Q: What does PBEsol ΔSCF on r2SCAN geometries give for the (P_{Si} + P_{Si}) complex in Si2N2O (space group No. 36) (charge 0, atom: P with 1 O at 1.61 Å and 2 N at 1.76 to 1.78 Å, part of the defect) (remark: such values missed their lab check, which had only other elements)?
A: The P 2p core-level binding energy shift relative to substitutional P on the Si site in charge state +1 is -3.09 eV.

Task: estimate the HSE06 ΔSCF on r2SCAN geometries result for the point defect Pt_{Ga} in zinc-blende GaP (charge -3, atom: P with 1 Pt at 2.30 Å and 3 Ga at 2.30 to 2.31 Å, 2.3 Å from the defect) (remark: such values missed their lab check, which had only other elements; one k-point can split like atoms by about 0.3 eV).
Answer: P 2p core-level binding energy shift from the defect-free crystal -1.22 eV

Task: estimate the r2SCAN ΔSCF result for the (P_{N} + Be_{i}) complex in wurtzite GaN (charge +2, atom: P with 4 Ga at 2.20 to 2.23 Å, part of the defect) (remark: such values missed their lab check, which had only other elements).
Answer: P 2p core-level binding energy shift relative to substitutional P on the Ga site in charge state +2 -5.32 eV, initial-state P 2p binding-energy shift with respect to the P_Ga defect with charge +2 -4.82 eV and final-state screening term in ΔEB(P 2p) relative to P_Ga(q = +2) -0.50 eV

Q: What does HSE06 ΔSCF on r2SCAN geometries give for the (P_{Ge} + V_{Ge}) complex in α-quartz GeO2 (space group No. 152) (charge -3, atom: P with 4 O at 1.47 to 1.60 Å, part of the defect) (remark: such values missed their lab check, which had only other elements)?
A: The P 2p core-level binding energy shift relative to substitutional P on the Ge site in charge state +1 is -3.65 eV.